First-principles data

Crystal & Space group & Case & Functional & Remark & Work function [eV] \\
\hline
Ga$_2$Ni$_2$ScLa & #164 & (10-10) face, 14.7 Å film & SOGGA & doubtful: the cells may differ in a second way, such as a distortion that only some of them made, so their differences needn't come from the stated change & 3.58 \\
CuNiLaCa & #38 & (110) face, 5.7 Å film & r2SCAN & - & 2.46 \\
Pd$_2$RuHf$_3$ & #123 & (110) face, 4.5 Å film & r2SCAN & - & 3.81 \\
CoRu$_2$Mo & #187 & (11-20) face, 6.7 Å film & WC & - & 4.00 \\
CuZn3Ga & Cmcm & (010) surface, 11.5 Å film & LDA & - & 4.02 \\
Ru$_5$ZrSc$_4$ & #123 & (101) face, 12.5 Å film & MS1 & - & 3.44 \\
Ge$_2$SbTe$_4$ & #12 & (110) face, 3.9 Å film & r2SCAN & - & 4.77 \\
NbHfCN & #156 & (11-20) face, 7.8 Å film & r2SCAN & - & 4.03 \\
Co$_6$ScGe$_4$Si$_2$ & #191 & (10-11) face, 11.2 Å film & vdW-DF3-opt2 & - & 5.08 \\
Cl$_4$KOOs & - & rubidium replacing potassium in a sheet, 1/4 substitution & r2SCAN & - & 6.80 \\
KRbN$_4$ & #12 & (010) face, 8.9 Å film & r²SCAN+SOC & - & 1.15 \\
RuPt & R-3m & (10-11) surface, 9.3 Å film & PBEsol & - & 5.37 \\